Calculated properties

Crystal	Functional	Shear modulus [GPa]	Elastic modulus [GPa]
cinnabar (mercury sulfide)	r2SCAN+rVV10	15	37